Calculated properties

Q: What does DFT-PBEsol give for HoPd2Ge2 [I4/mmm]?
A: The mean linear thermal expansion at 300 K in the full quasi-harmonic approximation by PBEsol is 13.9 10⁻⁶/K and the share of the other modes' expansion at 300 K that stiffening modes cancel, by PBEsol is 0.0 %.

Q: What does linear response in PBEsol, with spin-orbit coupling give for AuPbBi [F$\bar{4}$3m]?
A: The electron-phonon coupling λ, with spin-orbit coupling is 0.64.

Task: estimate the hybrid DFT (HSE06) result for MnPS$_3$ [C2/m].
Answer: calculated band gap 2.9 eV
When it is measured, the band gap is 3.0 eV (monoclinic).

Task: estimate the r2SCAN+rVV10 result for (NO$_2$F)(ClF$_5$) [Cm].
Answer: density 2.45 g/cm³, energy above competing phases 4 meV/atom and cohesive energy 2.35 eV/atom

Task: estimate the DFT (r2SCAN) result for BaSrSn$_2$P$_2$ [P4mm].
Answer: density 4.72 g/cm³, energy above competing phases 30 meV/atom, cohesive energy 3.71 eV/atom and states at Fermi level 0.32 per eV per atom

Q: What does DFT-PBEsol give for Mg2HfAl5B4 [P-6m2] (wavelength: 532, thickness: 10)?
A: The chroma C* is 2, the share of sunlight that a flat surface absorbs is 15 %, the share of daylight that a film 10 nm thick passes is 15 % and the width of the hyperbolic range of photon energy is 0.00 eV.

Q: What does r2SCAN, Reuss's bound at 300 K give for L12 TiPt3 [Pm-3m]?
A: The Reuss bulk modulus at 300 K by r2SCAN is 247.8 GPa.

Task: estimate the DFT (r2SCAN) result for Be$_4$BC [P4/mmm].
Answer: net moment 0.0 μB/atom

Task: estimate the r2SCAN+rVV10 result for TlInSiSe$_4$ [I$\bar{4}$].
Answer: net moment 0.0 μB/atom

Q: What does hybrid DFT (HSE06) give for LiCaAlN$_2$ [P2$_1$/c]?
A: The calculated band gap is 4.0 eV.

Q: What does r2SCAN+rVV10, averaged at 300 K give for chalcopyrite AgFeSe2 [I-42d]?
A: The mean hole mass is 0.74 mₑ.

Q: What does DFT (r2SCAN) give for Cs$_3$LiO [P6$_3$/mcm]?
A: The energy of formation is -0.8 eV/atom.